Calculated properties

amorphous mixed oxide of indium, gallium and zinc in the atomic proportions 1:3:2, Zn atom (bonded to 3 O and 1 H; to 4 O without the defect; 1.93 Å from the defect) at an O vacancy holding two H (charge +2; as one H on metal and a hydroxyl; the missing O was bonded to 1 In, 1 Ga and 2 Zn; nearest metals Ga at 1.7 Å, Zn at 2.1 Å, Zn at 2.3 Å, In at 2.8 Å and Ga at 3.5 Å); HSE06 on r2SCAN geometries (remark: such values missed their lab check; a learned potential made the glass); quadrupole coupling C_Q of ⁶⁷Zn 41.2 MHz
amorphous mixed oxide of indium, gallium and zinc in the atomic proportions 1:1:2, Zn atom (bonded to 4 O at 1.94 to 2.03 Å), defect-free, quenched sample 2; r²SCAN (remark: such values missed their lab check; a learned potential made the glass); quadrupole coupling C_Q of ⁶⁷Zn 22.8 MHz; field-gradient asymmetry η 0.48
amorphous InGaZnO₄ generated with a cooling rate of 3 K/ps, Zn atom (bonded to 4 O; 3.45 Å from the defect) at an O vacancy holding one H (charge -1; as H on metal; the missing O was bonded to 2 In, 1 Ga and 1 Zn; nearest metals In at 1.3 Å, In at 2.1 Å, Ga at 2.3 Å, Zn at 2.7 Å and Ga at 3.4 Å); r²SCAN (remark: such values missed their lab check; a learned potential made the glass; metals trap two of the electrons, and in HSE06 such forms are almost never as stable as charge +1); quadrupole coupling C_Q of ⁶⁷Zn 26.0 MHz; field-gradient asymmetry η 0.68
amorphous In-Ga-Zn oxide (In:Ga:Zn = 2:1:2), Zn atom (bonded to 4 O; 3.37 Å from the defect) at interstitial H (charge +1; as a hydroxyl; nearest metals Zn at 2.5 Å, Zn at 2.5 Å, Zn at 2.5 Å, In at 2.6 Å and In at 2.7 Å); r²SCAN (remark: such values missed their lab check; a learned potential made the glass; the structure isn't a minimum in HSE06; the sign means little, as η is near 1); quadrupole coupling C_Q of ⁶⁷Zn 17.6 MHz; field-gradient asymmetry η 0.98
a-GaZnO (Ga:Zn = 1:5), Zn atom (bonded to 4 O at 1.88 to 2.12 Å), defect-free, quenched sample 2; LAK on r2SCAN geometries (remark: such values missed their lab check; a learned potential made the glass; the sign means little, as η is near 1); quadrupole coupling C_Q of ⁶⁷Zn -32.1 MHz
amorphous In-Zn oxide (In:Zn = 1:5), Zn atom (bonded to 4 O; to 5 O without the defect; 3.23 Å from the defect) at interstitial H (charge -1; as a hydroxyl; nearest metals Zn at 2.4 Å, Zn at 2.5 Å, Zn at 2.5 Å, Zn at 2.5 Å and Zn at 2.6 Å); r²SCAN (remark: such values missed their lab check; a learned potential made the glass; it may ionize in a larger cell; metals trap two of the electrons, and in HSE06 such forms are almost never as stable as charge +1); quadrupole coupling C_Q of ⁶⁷Zn 32.5 MHz; field-gradient asymmetry η 0.40
amorphous mixed oxide of indium, gallium and zinc in the atomic proportions 2:3:1, Zn atom (bonded to 4 O at 1.97 to 2.05 Å), defect-free, quenched sample 2; r²SCAN (remark: such values missed their lab check; a learned potential made the glass); quadrupole coupling C_Q of ⁶⁷Zn -8.5 MHz; field-gradient asymmetry η 0.42
amorphous mixed oxide of indium, gallium and zinc in the atomic proportions 1:1:4, Zn atom (bonded to 4 O; 3.88 Å from the defect) at an O vacancy holding one H (charge +1; as H on metal; the missing O was bonded to 1 In and 3 Zn; nearest metals Zn at 1.9 Å, Zn at 1.9 Å, Zn at 1.9 Å, In at 2.4 Å and Zn at 3.4 Å); r²SCAN (remark: such values missed their lab check; a learned potential made the glass); quadrupole coupling C_Q of ⁶⁷Zn 18.4 MHz; field-gradient asymmetry η 0.55
amorphous mixed oxide of indium, gallium and zinc in the atomic proportions 3:1:2, Zn atom (bonded to 4 O; 2.99 Å from the defect) at interstitial H (charge -1; as a hydroxyl; nearest metals Zn at 2.3 Å, Zn at 2.5 Å, In at 2.8 Å, In at 2.8 Å and Zn at 2.9 Å); HSE06 on r2SCAN geometries (remark: such values missed their lab check; a learned potential made the glass; it may ionize in a larger cell; metals trap two of the electrons, and in HSE06 such forms are almost never as stable as charge +1); quadrupole coupling C_Q of ⁶⁷Zn -9.8 MHz
amorphous mixed oxide of indium, gallium and zinc in the atomic proportions 4:2:3, Zn atom (bonded to 5 O; to 4 O without the defect; 3.96 Å from the defect) at an O vacancy holding one H (charge +1; as H on metal; the missing O was bonded to 1 In, 1 Ga and 1 Zn; nearest metals Ga at 1.9 Å, Zn at 2.3 Å, In at 2.6 Å, Zn at 3.0 Å and In at 3.5 Å); LAK on r2SCAN geometries (remark: such values missed their lab check; a learned potential made the glass); quadrupole coupling C_Q of ⁶⁷Zn 19.2 MHz
amorphous In-Ga-Zn oxide (In:Ga:Zn = 5:1:6), Zn atom (bonded to 5 O; 2.29 Å from the defect) at interstitial H (charge -1; as a hydroxyl; nearest metals Zn at 2.3 Å, Zn at 2.3 Å, Zn at 2.5 Å, In at 2.6 Å and Ga at 2.7 Å); HSE06 on r2SCAN geometries (remark: such values missed their lab check; a learned potential made the glass; it may ionize in a larger cell; metals trap two of the electrons, and in HSE06 such forms are almost never as stable as charge +1; includes a lasting rearrangement of the glass); quadrupole coupling C_Q of ⁶⁷Zn -11.2 MHz
a-InZnO (In:Zn = 1:3), Zn atom (bonded to 4 O; 3.34 Å from the defect) at an O vacancy (charge 0; the missing O was bonded to 2 In and 2 Zn; nearest metals Zn at 1.5 Å, In at 1.9 Å, In at 2.4 Å, Zn at 2.6 Å and Zn at 3.0 Å); r²SCAN (remark: such values missed their lab check; a learned potential made the glass; it may ionize in a larger cell; includes a lasting rearrangement of the glass); quadrupole coupling C_Q of ⁶⁷Zn 21.6 MHz; field-gradient asymmetry η 0.83
amorphous Ga-Zn oxide (Ga:Zn = 2:1), Zn atom (bonded to 4 O; 2.60 Å from the defect) at interstitial H (charge +1; as a hydroxyl; nearest metals Zn at 2.3 Å, Ga at 2.4 Å, Zn at 2.6 Å, Zn at 2.8 Å and Ga at 3.1 Å); LAK on r2SCAN geometries (remark: such values missed their lab check; a learned potential made the glass; the sign means little, as η is near 1); quadrupole coupling C_Q of ⁶⁷Zn 16.0 MHz
a-GaZnO (Ga:Zn = 1:2), Zn atom (bonded to 4 O at 1.94 to 2.04 Å), defect-free, quenched sample 1; r²SCAN (remark: such values missed their lab check; a learned potential made the glass); quadrupole coupling C_Q of ⁶⁷Zn 14.6 MHz; field-gradient asymmetry η 0.59
amorphous mixed oxide of indium, gallium and zinc in the atomic proportions 3:2:1, Zn atom (bonded to 4 O; 3.84 Å from the defect) at an O vacancy holding one H (charge -1; as H on metal; the missing O was bonded to 2 In and 2 Ga; nearest metals Ga at 2.0 Å, In at 2.1 Å, In at 2.2 Å, Ga at 2.2 Å and In at 3.5 Å); LAK on r2SCAN geometries (remark: such values missed their lab check; a learned potential made the glass; metals trap two of the electrons, and in HSE06 such forms are almost never as stable as charge +1); quadrupole coupling C_Q of ⁶⁷Zn 23.1 MHz
a-InZnO (In:Zn = 1:2), Zn atom (bonded to 4 O; 3.46 Å from the defect) at an O vacancy holding one H (charge +1; as H on metal; the missing O was bonded to 2 In and 2 Zn; nearest metals Zn at 1.9 Å, In at 2.1 Å, In at 2.3 Å, Zn at 2.9 Å and Zn at 3.5 Å); HSE06 on r2SCAN geometries (remark: such values missed their lab check; a learned potential made the glass); quadrupole coupling C_Q of ⁶⁷Zn 28.5 MHz
amorphous mixed oxide of indium, gallium and zinc in the atomic proportions 1:2:1, Zn atom (bonded to 4 O at 1.98 to 2.03 Å), defect-free, quenched sample 3; LAK on r2SCAN geometries (remark: such values missed their lab check; a learned potential made the glass); quadrupole coupling C_Q of ⁶⁷Zn 26.6 MHz
a-InZnO (In:Zn = 1:1), Zn atom (bonded to 5 O; 2.48 Å from the defect) at interstitial H (charge +1; as a hydroxyl; nearest metals Zn at 2.3 Å, Zn at 2.5 Å, In at 2.7 Å, Zn at 2.7 Å and In at 2.9 Å); r²SCAN (remark: such values missed their lab check; a learned potential made the glass; includes a lasting rearrangement of the glass); quadrupole coupling C_Q of ⁶⁷Zn 17.2 MHz; field-gradient asymmetry η 0.63
amorphous mixed oxide of indium, gallium and zinc in the atomic proportions 5:1:3, Zn atom (bonded to 4 O; to 5 O without the defect; 2.62 Å from the defect) at an O vacancy holding two H (charge +2; as one H on metal and a hydroxyl; the missing O was bonded to 3 In and 1 Zn; nearest metals In at 2.0 Å, In at 2.5 Å, In at 2.6 Å, Zn at 2.6 Å and In at 3.6 Å); HSE06 on r2SCAN geometries (remark: such values missed their lab check; a learned potential made the glass); quadrupole coupling C_Q of ⁶⁷Zn 46.3 MHz
amorphous mixed oxide of indium, gallium and zinc in the atomic proportions 2:1:1, Zn atom (bonded to 4 O at 1.90 to 2.04 Å), defect-free, quenched sample 2; r2SCAN with semicore states (remark: such values missed their lab check; a learned potential made the glass); quadrupole coupling C_Q of ⁶⁷Zn 19.0 MHz
a-GaZnO (Ga:Zn = 1:1), Zn atom (bonded to 4 O; 3.57 Å from the defect) at an O vacancy holding two H (charge +2; as one H on metal and a hydroxyl; the missing O was bonded to 2 Ga and 1 Zn; nearest metals Ga at 1.7 Å, Ga at 2.1 Å, Zn at 2.2 Å, Zn at 3.3 Å and Zn at 3.5 Å); r²SCAN (remark: such values missed their lab check; a learned potential made the glass); quadrupole coupling C_Q of ⁶⁷Zn -25.2 MHz; field-gradient asymmetry η 0.68
amorphous mixed oxide of indium, gallium and zinc in the atomic proportions 1:3:6, Zn atom (bonded to 4 O; 3.79 Å from the defect) at interstitial H (charge -1; as H on metal; nearest metals Ga at 1.6 Å, Zn at 2.1 Å, In at 2.7 Å, Zn at 3.2 Å and Ga at 3.3 Å); LAK on r2SCAN geometries (remark: such values missed their lab check; a learned potential made the glass; usually not the lowest form at this charge; includes a lasting rearrangement of the glass); quadrupole coupling C_Q of ⁶⁷Zn 23.7 MHz
amorphous Ga-Zn oxide (Ga:Zn = 5:1), Zn atom (bonded to 4 O; 3.95 Å from the defect) at an O vacancy holding two H (charge 0; as two H on metals; the missing O was bonded to 2 Ga and 2 Zn; nearest metals Zn at 1.8 Å, Ga at 2.0 Å, Ga at 2.1 Å, Zn at 2.3 Å and Ga at 3.3 Å); r²SCAN (remark: such values missed their lab check; a learned potential made the glass); quadrupole coupling C_Q of ⁶⁷Zn -13.2 MHz; field-gradient asymmetry η 0.28
amorphous mixed oxide of indium, gallium and zinc in the atomic proportions 4:1:1, Zn atom (bonded to 5 O at 1.90 to 2.48 Å), defect-free, quenched sample 4; r²SCAN (remark: such values missed their lab check; a learned potential made the glass); quadrupole coupling C_Q of ⁶⁷Zn 39.4 MHz; field-gradient asymmetry η 0.70